Simulation summary

Task: estimate the PBE0 result for rynersonite (CaO₆Ta₂).
Answer: calculated least direct gap 5.88 eV

Q: What does HSE06 give for In2BP3O12 (P63/m)?
A: The calculated least direct gap is 6.07 eV.

Task: estimate the LAK result for Ba2SmInTe5 (Cmc21) (remark: 4f levels left out).
Answer: calculated least direct gap 1.20 eV

Task: estimate the BEEF-vdW result for NaH3Se2O6 (P21/c).
Answer: calculated least direct gap 4.35 eV
Measurements on it find an optical gap of 4.95 eV (α, single crystal, 293 K, optical absorption edge).